CH<sub>3</sub>NC(CH<sub>3</sub>)O* on Rh(111) / rev-vdW-DF2 / minimum adsorbate–surface N–Rh distance: 2.05 angstrom / minimum adsorbate–surface O–Rh distance: 2.05 angstrom / longest C-N bond length in the adsorbate: 1.46 angstrom / C-C bond length of the adsorbed species: 1.51 angstrom / C–O bond distance in the adsorbate: 1.29 angstrom